Computed values

TeS [P1], biaxially strained by -2% in the (001) plane by r²SCAN (remark: doubtful: it relaxed to a cell whose proportions differ from the given one's by over 8%; without LO-TO splitting) → highest-frequency Γ mode without LO–TO splitting 427 1/cm
Y3IrNi2Al3 [P-62m] by HSE06 (remark: doubtful: it includes the strain energy of another functional's geometry) → ΔEf -0.75 eV per atom